Simulation summary

Q: What does HISS give for the (001) surface plane of Ti3Nb2C4 (titanium niobium carbide) (C2/m, monoclinic) (13.1 Å thick)?
A: The work function is 3.39 eV.